Computed values

V_O near the a-SiO2/β-Ga2O3(-201) interface, at a depth of 1.0 Å inside the β-Ga2O3, measured from interface 1 by TASK (remark: one site in one model; a metastable level in HSE06; the same calculation in HSE06 missed its lab check) -> transition level above valence band of β-Ga2O3 (+1/0) 1.53 eV
O interstitial near the a-Al2O3/β-Ga2O3(-201) interface, 0.7 Å into the β-Ga2O3 from interface 1, bonded to 3 Ga at charge +1, bonded to 3 Ga at charge -2 by hybrid DFT (HSE06) (remark: one site in one model; the defect moves or rebonds away from this site; this method missed its lab check) -> transition level above valence band of β-Ga2O3 (+1/0) 1.34 eV, transition level below conduction band of β-Ga2O3 (+1/0) 2.86 eV, transition level above valence band of amorphous Al2O3 (+1/0) 0.65 eV, transition level below conduction band of amorphous Al2O3 (+1/0) 4.79 eV